DFT results

trigonal Sb3TeS2 (No. 164); r2SCAN+D3(BJ); mean electron effective mass: 0.19 electron masses
ScAl3C3 (P63/mmc); HSE; mean electron effective mass: 0.36 electron masses
C2H5N3O3 (Cc), at 1 GPa; r2SCAN+rVV10; mean electron effective mass: 2.21 electron masses
monoclinic CdClI (No. 12); r2SCAN+rVV10; mean electron effective mass: 0.29 electron masses
monoclinic Cd3PbS4 (No. 6); GGA-PBEsol; mean electron effective mass: 0.27 electron masses
monoclinic Sr2ZnPBi (No. 11); r²SCAN; mean electron effective mass: 0.53 electron masses
monoclinic ordered Mg0.2Cd0.8S0.6Te0.1Se0.3 (No. 6), under an applied pressure of 4 GPa; r²SCAN; mean electron effective mass: 0.16 electron masses
tetragonal GeBr4 (No. 121), under an applied pressure of 6 GPa; rVV10; mean electron effective mass: 0.58 electron masses
rhombohedral MoSbF6 (No. 148); GGA-PBEsol; mean electron effective mass: 0.80 electron masses
tetragonal In2Sr3O6 (No. 139), biaxial ε_∥ = -1.5%, (001) plane; GGA-PBEsol; mean electron effective mass: 0.29 electron masses
ZrGeO4 (I41/a), +6.75% shear strain between [100] and [001]; vdW-DF (remark: doubtful); mean electron effective mass: 1.00 electron masses
rhombohedral Ga4BP5 (No. 160), under an applied pressure of 3 GPa; r²SCAN; mean electron effective mass: 0.24 electron masses
GeAsSe (Pnna), +2.25% biaxial strain in the (001) plane, other dimensions held; r2SCAN+D3(BJ); mean electron effective mass: 0.38 electron masses
monoclinic ordered Na2AgI2.5Cl0.5 (No. 12); HSE; mean electron effective mass: 0.27 electron masses
cubic TlRhNbLi (No. 216); GGA-PBEsol; mean electron effective mass: 0.34 electron masses
tetragonal ordered NaIn0.5Al0.5Te2 (No. 82); vdW-DF3-opt2; mean electron effective mass: 0.21 electron masses
triclinic C8H7BrO2 (No. 2), under an applied pressure of 6 GPa; rVV10; mean electron effective mass: 4.09 electron masses
α′-Ga2S3 (No. 9), sheared by +2.25% between the [001] and [010] axes; LDA; mean electron effective mass: 0.25 electron masses
Cs2LiNF6 (Fm-3m), at 3 GPa; WC; mean electron effective mass: 1.84 electron masses
monoclinic ScBr2I (No. 12); r2SCAN+D3(BJ); mean electron effective mass: 1.26 electron masses
orthorhombic ordered W0.75Mo0.25O3 (No. 47), biaxial ε_∥ = +0.8%, (010) plane; GGA-PBEsol (remark: doubtful); mean electron effective mass: 0.22 electron masses
triclinic C10H4Cl5NO2S (No. 2); rVV10 (remark: doubtful); mean electron effective mass: 5.03 electron masses
orthorhombic AlAsO4 (No. 20); r²SCAN; mean electron effective mass: 0.53 electron masses
hexagonal SnPbSeTe (No. 186); GLLB-SC; mean electron effective mass: 0.33 electron masses
trigonal BiCaCsBr6 (No. 162); WC; mean electron effective mass: 1.25 electron masses
orthorhombic-I ZrO2 (No. 61), biaxial ε_∥ = -0.8%, (001) plane; r²SCAN; mean electron effective mass: 1.46 electron masses
tetragonal Nb5LaK2O15 (No. 127), biaxial ε_∥ = -3.6%, (001) plane; AM05; mean electron effective mass: 0.64 electron masses
Ga3AlPAs3 (P3m1), -1% biaxial strain in the (10-10) plane; GGA-PBEsol; mean electron effective mass: 0.14 electron masses
C9H8BrNO2 (P-1); HSE06+D3 (remark: doubtful); mean electron effective mass: 2.85 electron masses
monoclinic AlScY2O6 (No. 12); vdW-DF2; mean electron effective mass: 0.93 electron masses
monoclinic C26H8F4N4S2 (No. 14), under an applied pressure of 1.5 GPa; r²SCAN (remark: doubtful); mean electron effective mass: 1.69 electron masses
rhombohedral BiCd2AcO6 (No. 146), biaxial ε_∥ = -1.2%, (0001) plane; HSE; mean electron effective mass: 0.29 electron masses